Ba4HgZnP4 in Cm; r2SCAN+rVV10; net magnetic moment 0.00 μB per atom
PTeO3F3 in P41; DD-r2SCANH with spin-orbit coupling; calculated band gap 8.82 eV